Computed values

| Compound | Space group | Functional | Result |
|---|---|---|---|
| FePd5Al2 | Pbam | r²SCAN | spontaneous magnetization 0.38 T; spin polarisation at the Fermi level -47 % |
| RaLaEuZnO$_5$ | No. 69 | r²SCAN | spontaneous magnetization 0.51 T |
| TiAu$_4$Zn$_5$ | No. 123 | r²SCAN | spontaneous magnetization 0.074 T; spin polarisation at the Fermi level -2 % |
| Fr2RbYbCl6 | Fm-3m | r²SCAN+rVV10 | spontaneous magnetization 0.033 T |